{"compound": "O diffusion along the bcc-W Σ13 (510)[001] symmetrical tilt grain boundary", "method": "RPBE", "remark": "the same calculation in r2SCAN missed its lab check", "interstitial O migration energy along [001] [eV]": 0.78, "interstitial O migration energy along [1-50] [eV]": 3.25}